Simulation summary

Q: What does SCAN give for a 2D sheet of HfMoS4Se4W2?
A: The electronic density of states near the Fermi level (within about 0.2 eV) is 0.379 states/eV per atom.

Task: estimate the HSE06 result for LaNO2Ti in Pmma.
Answer: calculated smallest valence-to-conduction band gap at the same k-point 1.765 eV

Q: What does HSE06 give for WO3 in Pm-3m (+2% biaxial strain in the (001) plane)?
A: The calculated energy gap is 1.43 eV.
Experiment gives WO3 (P21/c) a band gap of 2.8 eV (n-type).

Task: estimate the PBEsol result for ordered Hf0.75Zr0.25O2 in I-42m (uniaxial strain ε = -3% along [001]).
Answer: a-axis length 5.054 angstrom, c-axis lattice parameter 9.976 angstrom, crystallographic density D_x 9.837 g/cm³, average nearest-neighbor distance 2.072 angstrom, shortest center-to-vertex distance in the O coordination polyhedron 2.069 angstrom and longest O bond length in the first coordination shell 2.568 angstrom

Task: estimate the rigid-ion Morse (force field) result for ordered Mg0.6Zn0.4O in R-3m (uniaxial strain ε = +1.5% along [0001]).
Answer: average volume per atom 9.4 Å³/atom

Task: estimate the HSE06@PBE result for GeSiO4 in C2.
Answer: calculated smallest valence-to-conduction band gap at the same k-point 5.916 eV

Q: What does rev-vdW-DF2 give for Al3B5N8 in Pmm2 (at p = 3 GPa)?
A: The electron band mass is 0.71 m_0.

Task: estimate the r2SCAN+rVV10 result for wurtzite MgTe (uniaxial strain ε = +2% along [1-100]).
Answer: electron band mass 0.19 m_0